{"formula": "Ni4Mn3Cu", "sg": "#42", "xc": "r²SCAN", "formation energy per atom [eV per atom]": -0.07}
{"formula": "In4AlAs2NSb2", "sg": "#8", "xc": "GGA-PBEsol", "formation energy per atom [eV per atom]": -0.04}
{"formula": "AgPdSn", "sg": "#44", "xc": "OFR2", "remark": "doubtful: it includes the strain energy of another functional's geometry", "formation energy per atom [eV per atom]": -0.22}
{"formula": "PdAg3", "sg": "#194", "xc": "PET-OMAD-S (machine-learned potential)", "formation energy per atom [eV per atom]": -0.03}
{"formula": "Lu4N2S2Se", "sg": "#12", "xc": "r²SCAN+SOC", "remark": "doubtful: it includes the strain energy of another functional's geometry", "formation energy per atom [eV per atom]": -2.14}
{"formula": "MgCd2InPd6Si2", "sg": "#160", "xc": "HSE", "formation energy per atom [eV per atom]": -0.66}
{"formula": "zinc tin trioxide", "sg": "#38", "xc": "GGA-PBEsol", "formation energy per atom [eV per atom]": -1.34}
{"formula": "TaMoRhPt", "sg": "#47", "xc": "PET-OMAD-S (machine-learned potential)", "formation energy per atom [eV per atom]": -0.48}
{"formula": "HfCu3Se4", "sg": "#215", "xc": "AM05", "formation energy per atom [eV per atom]": -0.52}
{"formula": "NbNi2Al3", "sg": "#123", "xc": "DFT-LDA", "remark": "doubtful: it includes the strain energy of another functional's geometry", "formation energy per atom [eV per atom]": -0.58}
{"formula": "Sr2ZrO4", "sg": "#55", "xc": "GGA-PBEsol", "formation energy per atom [eV per atom]": -3.20}
{"formula": "boron monophosphide", "sg": "#187", "xc": "HSE", "remark": "doubtful: it includes the strain energy of another functional's geometry", "formation energy per atom [eV per atom]": 1.00, "expt.": "BP (cubic, F-43m): formation enthalpy -29 kcal/mol, or -0.629 eV/atom (295 K, from violet phosphorus)"}
{"formula": "Fr2AgGaF6", "sg": "#225", "xc": "PET-MAD-S 1.6 (machine-learned potential)", "formation energy per atom [eV per atom]": -2.68}
{"formula": "PbGe7", "sg": "#121", "xc": "BEEF-vdW", "formation energy per atom [eV per atom]": 0.10}
{"formula": "TaIrPdNi", "sg": "#119", "xc": "r²SCAN", "formation energy per atom [eV per atom]": -0.44}
{"formula": "Zn3SSe2", "sg": "#9", "xc": "DFT-LDA", "remark": "doubtful: it includes the strain energy of another functional's geometry", "formation energy per atom [eV per atom]": -0.76}
{"formula": "Zr4Ga2CN", "sg": "#164", "xc": "WC", "remark": "doubtful: it includes the strain energy of another functional's geometry", "formation energy per atom [eV per atom]": -1.05}
{"formula": "CdSnBi2", "sg": "#122", "xc": "WC", "remark": "doubtful: it includes the strain energy of another functional's geometry", "formation energy per atom [eV per atom]": 0.11}
{"formula": "LiC", "sg": "#71", "xc": "HSE", "formation energy per atom [eV per atom]": -0.04, "expt.": "formation enthalpy -14.2 kcal/mol for Li2C2 (orthorhombic)"}
{"formula": "Zr3N2O3", "sg": "#63", "xc": "SevenNet-l3i5 (machine-learned potential)", "formation energy per atom [eV per atom]": -2.56}
{"formula": "Sn3Ge2", "sg": "#160", "xc": "optPBE-vdW", "formation energy per atom [eV per atom]": 0.04}
{"formula": "Hf3CP2", "sg": "Immm", "xc": "MACE-MPA-0 (machine-learned potential)", "formation energy per atom [eV per atom]": -1.10}
{"formula": "SrNiZn2", "sg": "#160", "xc": "HSE", "formation energy per atom [eV per atom]": -0.20}
{"formula": "CaPd2Sb", "sg": "#166", "xc": "r²SCAN", "formation energy per atom [eV per atom]": -0.78}